First-principles data

Crystal & Space group & System & Functional & Enthalpy relative to the I-4m2 phase [meV per atom] \\
\hline
tungsten tantalum oxide WTaO4 & Pmn2_1, no. 31 & P = 12 GPa & MACE-MPA-0 (machine-learned potential) & -0.030 \\
SiSn & Pm-3m & at 2 GPa & CHGNet 0.3.0 (machine-learned potential) & 22.39 \\
zinc blende SnGe & - & P = 4 GPa & r2SCAN & -107.6 \\